DFT results

Task: estimate the r2SCAN+rVV10 result for Pt3CuAg5 [Cmcm] (remark: with spin-orbit coupling).
Answer: decomposition energy (negative if stable) 82 meV/atom

Q: What does HSE06 hybrid DFT give for HgCs2Se [Fm-3m, no. 225]?
A: The calculated minimum direct energy gap is 2.66 eV and the calculated E_g (with SOC) is 2.27 eV.

Task: estimate the r2SCAN+rVV10 result for a neutral Te-site vacancy in CdMgSr3Sb2Te2 [R3m, no. 160].
Answer: vacancy-induced change in total magnetic moment 0.00 Bohr magnetons

Q: What does r2SCAN meta-GGA give for Mn5RhIr4Pd [P4/mmm]?
A: The V/N is 14 Å³/atom.

Q: What does r2SCAN meta-GGA give for Ta5Sb4 [I4/m]?
A: The B_0 is 111 GPa.

Task: estimate the r2SCAN meta-GGA result for the (001) surface of TiNi15Cu14H16 [P4] (remark: on the TiNi4H5 side of (001), next to Ni and Ti).
Answer: DFT-r2SCAN energy of side-by-side H2 dissociation products -0.07 eV

Task: estimate the r2SCAN meta-GGA result for CdLa2P4 [P2_1, no. 4].
Answer: density ρ 5.12 g/cm3 and cohesive energy of the solid 4.29 eV per atom

Q: What does r2SCAN meta-GGA give for ZnAu7 (116) [I4/mmm, no. 139]?
A: The surface energy per unit area is 0.9 J/m².

Q: What does HSE06 hybrid DFT give for LuTa3O9 [P21/m]?
A: The calculated band-gap energy is 5.0 eV.

Q: What does r2SCAN meta-GGA give for the (101) surface of CaLa2Ga [P4/mmm]?
A: The surface energy per unit area is 0.6 J/m².

Q: What does r2SCAN meta-GGA give for Ir2CaSiAs [P4/nmm, no. 129]?
A: The density ρ is 10.10 g/cm3, the decomposition energy (negative if stable) is 90 meV/atom, the cohesive energy of the solid is 5.59 eV per atom and the DOS at the Fermi level is 0.46 per eV per atom.

Q: What does r2SCAN meta-GGA give for BeLa2O4 [I4/mmm, no. 139]?
A: The elastic shear modulus is 92 GPa and the Young's modulus of elasticity is 236 GPa.